tetragonal MnMo3Nb4 in #123
functional: r2SCAN
bulk resistivity times mean free path along the axis where the product is largest: 29.5 ×10⁻¹⁶ Ω m²